Calculated properties

r²SCAN predicts that α-Rb2Al2O(BO3)2 has a single-crystal elastic constant C44 of 27.5 GPa, a single-crystal elastic constant C55 of 15.7 GPa, a single-crystal elastic constant C66 of 19.3 GPa, a single-crystal elastic constant C15 of 13.5 GPa, a single-crystal elastic constant C25 of -2.1 GPa and a single-crystal elastic constant C35 of 8.8 GPa. r²SCAN gives intermetallic Ba3CaZn2 in P4mm, #99 a single-crystal elastic constant C11 of 32.8 GPa, a single-crystal elastic constant C12 of 11.1 GPa, a single-crystal elastic constant C13 of 8.8 GPa, a single-crystal elastic constant C33 of 25.0 GPa, a single-crystal elastic constant C44 of 8.7 GPa and a single-crystal elastic constant C66 of 13.9 GPa.